First-principles data

Within HSE06, a chlorine dopant on an oxygen site in BaAl2P4O14 (#2) (lattice site 2i, frac. coords [0.07, 0.68, 0.26]) is found to have a transition level above valence band (+1/-1) of 4.14 eV and a transition level below conduction band (+1/-1) of 3.33 eV.
Within r2SCAN+rVV10 with HSE06 band edges, a lithium dopant on a mercury site in ordered Hg0.25Cd0.75Se (#31) is found to have a transition level above valence band (0/-1) of 0.05 eV and a transition level below conduction band (0/-1) of 1.09 eV.
Within DD-RSH-CAM, a potassium dopant on a barium site in BaSi2O5 (#62) (remark: further charges may be stable) is found to have a transition level above valence band (0/-1) of 2.83 eV and a transition level below conduction band (0/-1) of 6.31 eV.
A selenium dopant on an arsenic site in boron subarsenide (B6As) was studied in r2SCAN with HSE06 band edges (remark: further charges may be stable), where its transition level above valence band (+1/0) equals 2.31 eV and its transition level below conduction band (+1/0) equals 1.09 eV.
Within r2SCAN+rVV10 with HSE06 band edges, the hydrogen interstitial in Cs2Te3 (#36) is found to have a transition level above valence band (+1/0) of 0.74 eV, a transition level below conduction band (+1/0) of 0.43 eV, a transition level above valence band (0/-1) of 1.05 eV and a transition level below conduction band (0/-1) of 0.11 eV.
Within HSE06, a native gold interstitial in AuAgCl4 (#15) (remark: further charges may be stable) is found to have a transition level above valence band (+1/0) of 1.27 eV and a transition level below conduction band (+1/0) of 0.50 eV.
Within r2SCAN with HSE06 band edges, a native nitrogen interstitial in chalcopyrite BeSiN2 (remark: further charges may be stable) is found to have a transition level above valence band (0/-1) of 3.81 eV and a transition level below conduction band (0/-1) of 1.05 eV.
A calcium antisite on the titanium site in TiCa4N4 (#2) was studied in HSE06 (remark: further charges may be stable), where its transition level above valence band (+2/-1) equals 1.00 eV, its transition level below conduction band (+2/-1) equals 1.48 eV, its transition level above valence band (-1/-2) equals 1.00 eV and its transition level below conduction band (-1/-2) equals 1.48 eV.
The hydrogen interstitial in clausthalite (PbSe) was studied in r2SCAN+rVV10 with HSE06 band edges (remark: further charges may be stable), where its transition level above valence band (+1/-1) equals 0.62 eV and its transition level below conduction band (+1/-1) equals 0.10 eV.
A native oxygen interstitial in ordered In1.5Al0.5O3 (#148) was studied in r2SCAN with HSE06 band edges (remark: further charges may be stable), where its transition level above valence band (+1/0) equals 1.04 eV, its transition level below conduction band (+1/0) equals 2.29 eV, its transition level above valence band (0/-2) equals 3.04 eV and its transition level below conduction band (0/-2) equals 0.29 eV.
Within HSE06, the calcium–niobium complex (Ca_Zr–Nb_Zr) in monoclinic ZrO2 (#14) is found to have a transition level above valence band (-1/-2) of 4.23 eV, a transition level below conduction band (-1/-2) of 0.98 eV, a transition level above valence band (-2/-3) of 4.84 eV and a transition level below conduction band (-2/-3) of 0.37 eV.
Within DD-RSH-CAM, a sulfur dopant on a chlorine site in C8H20Cl4N2Pb (#14) (site multiplicity 4, Wyckoff letter e, coordinates 0.04 0.69 0.22) (remark: further charges may be stable; By its imaginary polar vibration the perfect crystal would distort at 0 K, and these numbers are for the undistorted form) is found to have a transition level above valence band (+1/0) of 1.85 eV, a transition level below conduction band (+1/0) of 3.48 eV, a transition level above valence band (0/-1) of 2.02 eV and a transition level below conduction band (0/-1) of 3.31 eV.
Interstitial H in HfTiO4 (P2/c) was studied in HSE06, where its transition level above valence band (+1/0) equals 3.97 eV, its transition level below conduction band (+1/0) equals 0.86 eV, its transition level above valence band (0/-1) equals 4.22 eV and its transition level below conduction band (0/-1) equals 0.61 eV.
A zinc antisite on the titanium site in defect spinel Ti3Zn2O8 was studied in DD-RSH-CAM (remark: further charges may be stable), where its transition level above valence band (0/-1) equals 1.57 eV, its transition level below conduction band (0/-1) equals 4.24 eV, its transition level above valence band (-1/-2) equals 1.70 eV and its transition level below conduction band (-1/-2) equals 4.11 eV.
A selenium antisite on the zinc site in ordered Cd0.25Zn0.75Se (#215) was studied in HSE06, where its transition level above valence band (+2/+1) equals 0.15 eV, its transition level below conduction band (+2/+1) equals 1.95 eV, its transition level above valence band (+1/0) equals 0.53 eV, its transition level below conduction band (+1/0) equals 1.57 eV, its transition level above valence band (0/-2) equals 1.81 eV and its transition level below conduction band (0/-2) equals 0.29 eV.
A native arsenic interstitial in As2Se3 (#62) was studied in DD-RSH-CAM (remark: The perfect crystal gains by a distortion that a defect or a carrier set off in another calculation, so it is probably unstable at 0 K, and these numbers are for the undistorted form), where its transition level above valence band (+3/+1) equals 0.98 eV and its transition level below conduction band (+3/+1) equals 0.23 eV.